Simulation summary

Ti₄RhAg intermetallic (P4/mmm, No. 123), (110) facet, thickness t = 4.2 Å / optB88-vdW (remark: doubtful: it includes the strain energy of another functional's geometry) / surface energy per unit area 2.14 J/m²
CoNiCu (P4mm), (110) surface, 5.2 Å film / DFT (PBEsol) / work function 4.89 eV
CrRh₅ intermetallic (Cmmm, No. 65), (010) facet, thickness t = 11.2 Å / DFT (r2SCAN) / work function 4.93 eV
BaIr₂Sn₂ intermetallic (Cmme, No. 67), Ni substitutional on Ir (4-fold site), 1/12 substitution / PET-OMat-S (machine-learned potential) / substitution energy 0.24 eV
BaCa₂LaNi intermetallic (P4/mmm, No. 123), neutral antisite La on the Ba sublattice, 30-atom supercell, elemental reference states / DFT (PBEsol) / energy of formation 0.47 eV
AgAuLiPO₄ (I-4, No. 82) / RPA@r2SCAN (remark: doubtful: the cell and its end members may not have kept one structure) / mixing enthalpy with respect to I-4 Ag₂LiPO₄ and I-4 Au₂LiPO₄ -1.276 meV/atom
Mg₂Zn₄S₅Se (P1, No. 1) / hybrid DFT (HSE06) / volumetric mass density 3.559 g/cm3 / average nearest-neighbor distance ⟨d_NN⟩ 2.374 Å / lattice parameter a 6.796 Å / unit-cell edge length b 6.810 Å / unit-cell edge length c 7.497 Å / average distance d_avg from Zn to the 4 nearest atoms 2.377 Å
Pt₇Sn intermetallic (Fm-3m, No. 225), In substitutional on Sn, 1/4 substitution / DFT (r2SCAN) / lattice parameter a 7.963 Å / doped-site bond distance d_avg, averaged over the 12 nearest neighbours 2.814 Å / per-atom volume change ΔV/V_0 -0.136 %
Ta2Rh2In (I4/mmm), (001) surface, 8.4 Å film / DFT (PBEsol) / N(E) within ~0.2 eV of E_F 1.121 states/eV per atom
silver niobium selenide AgNbSe₃ (Cmcm, No. 63) / r2SCAN+SOC / N(E) within ~0.2 eV of E_F 0.070 states/eV per atom
Ta₃W₂Mo₃ intermetallic (R-3m, No. 166), neutral Ta-site vacancy, supercell of 32 atoms / r2SCAN+SOC / N(E) within ~0.4 eV of E_F 0.642 states/eV per atom
Ga₄NAs₂Sb (I-42m, No. 121) / PET-OMat-S+D3(BJ) (machine-learned potential) / formation enthalpy -0.21 eV atom⁻¹
CoPtNi₃ intermetallic (I4mm, No. 107), (110) facet, thickness t = 3.6 Å / DFT (r2SCAN) / net magnetic moment μ 0.99 Bohr magnetons per atom
ordered Mg₀.₂₅Cd₀.₇₅Se₀.₂₅Te₀.₇₅ (P3m1, No. 156), neutral antisite Te on the Cd sublattice (next to 1 Se and 3 Te), supercell of 32 atoms / optPBE-vdW / calculated electronic gap between occupied and empty levels 0.000 eV
Mo2C (R-3m), (11-20) surface, 10.4 Å film / HISS / calculated band gap 0.00 eV; vs expt.: bulk Mo2C (hexagonal, L'3 type, P63/mmc): band gap = 0 eV (a metal, no gap)
Nb₄Mo₈Ir₃Rh intermetallic (Cm, No. 8) / DFT (r2SCAN) / volume per atom 15.9 Å³ per atom
Co₂Pd₂Ni intermetallic (R3m, No. 160), (11-20) facet, thickness t = 3.9 Å / PET-OMat-S (machine-learned potential) / surface energy per unit area 1.83 J/m²
MgMnBi₂S₄Br₂ (C2/m, No. 12), (110) facet, thickness t = 11.1 Å / PBEsol+U (remark: not the ground state; doubtful: it includes the strain energy of another functional's geometry) / surface energy per unit area 0.42 J/m²
SrLaAgIn intermetallic (F-43m, No. 216), (110) facet, thickness t = 11.0 Å / vdW-DF / N(E) within ~0.2 eV of E_F 0.754 states/eV per atom
PtPdSi (Pm), Ge substituting for Si (site 3 of 3), 1 in 12 / hybrid DFT (HSE06) / N(E) within ~0.4 eV of E_F 0.162 states/eV per atom
tetragonal Mg₂TiO₄, Sb substitutional on Mg (4-fold site), 1/8 substitution / DD-PBE0 (remark: doubtful) / calculated largest energy gap near the Fermi level 2.313 eV
Ca₆Zn₅Sn intermetallic (Immm, No. 71), (100) facet, thickness t = 7.7 Å / r2SCAN+D3(BJ) / N(E) within ~0.2 eV of E_F 0.702 states/eV per atom
Ti₂CGe (R-3m, No. 166) / hybrid DFT (HSE06) / N(E) within ~0.4 eV of E_F 0.418 states/eV per atom
WMo₂Al₈ intermetallic (C2/m, No. 12), (100) facet, thickness t = 9.0 Å / BLYP / work function 3.44 eV